| Crystal | Symmetry | System | Functional | Remark | Result | measured |
|---|---|---|---|---|---|---|
| monoclinic Li2CoCrO4 | C2/m | - | PET-OMat-S (machine-learned potential) | - | isotropic shear modulus μ (Hill approximation) 69.23 GPa; Hill-averaged Young's modulus 176.1 GPa; VRH Poisson's ratio 0.272; speed of sound (longitudinal, polycrystalline) 6.994 km/s; polycrystalline shear wave velocity 3.913 km/s; ΘD (elastic) 631.3 K | - |
| monoclinic Sr2Bi2O2Se3 | C2/m | at 4 gigapascals | hybrid DFT (HSE06) | - | calculated direct gap Eg,dir 1.713 eV | - |
| HfTiZr2Ta4Ge4 | P4mm | -1% uniaxial strain along [100] | OFR2 | - | density of states N(E) averaged over approximately EF ± 0.4 eV 0.527 states/eV per atom | - |
| tetragonal LiSr2CuO4 | P4/mmm | - | DFT-PBEsol | - | volume 13.0 Å^3/atom | - |
| monoclinic C2H8CdI2N4O2 | P21/c | - | r2SCAN+D3(BJ) | - | calculated E_gap 3.43 eV | - |
| orthorhombic NbCoNiCu | Pmmm | - | SevenNet-0 (machine-learned potential) | doubtful: it relaxed to a cell whose proportions differ from the given one's by over 8% | incompressibility 200 GPa | - |
| monoclinic C4H8N2O3 | P21 | at 2 gigapascals | r2SCAN+D3(BJ) | - | calculated direct gap Eg,dir 4.894 eV | - |
| tetragonal NaMgSb | P4/nmm | uniaxially strained by +2% along [110], zero transverse strain | WC | - | calculated direct gap Eg,dir 1.139 eV | - |
| tetragonal Rb2MgH4 | I4/mmm | - | hybrid DFT (HSE06) | - | calculated direct gap Eg,dir 4.633 eV; isotropic shear modulus μ (Hill approximation) 14.95 GPa; Hill-averaged Young's modulus 35.81 GPa; single-crystal elastic constant C11 42.85 GPa; single-crystal elastic constant C12 13.22 GPa; single-crystal elastic constant C13 9.14 GPa | - |
| rhombohedral Co3Sn2S2 | R-3m | (10-10) plane strained biaxially by -0.5% | DFT-PBEsol | doubtful: the smearing may have much effect on the result | total magnetic moment per atom 0.13 μ_B/atom | unstrained Co3Sn2S2 (shandite, R-3m): saturation moment per atom 0.124 μB (single crystal) |
| tetragonal BaPb2GaO4F | I4/mcm | - | DFT-PBEsol | - | volume 15.3 Å^3/atom | - |
| tetragonal FeIr2Al4 | P4/mmm | - | DFT-PBEsol | - | density of states N(E) averaged over approximately EF ± 0.4 eV 0.354 states/eV per atom; relative energy vs. I4/mmm ordering -18.04 meV per atom | - |
| rhombohedral Hf2Ti2C3O | R-3m | at 15 gigapascals | PET-OMAD-S (machine-learned potential) | - | volume 10.4 Å^3/atom | - |
| Ba2C3 | Pnnm | - | MACE-MPA-0 (machine-learned potential) | doubtful | incompressibility 39 GPa | - |
| tetragonal Nb4W5Mo | P4/mmm | uniaxial [100] strain of -2.4% | WC | - | calculated E_gap 0.00 eV | - |
| C4Cl3CoO4Si | R3 | - | r2SCAN+D3(BJ) | - | calculated E_gap 4.13 eV | - |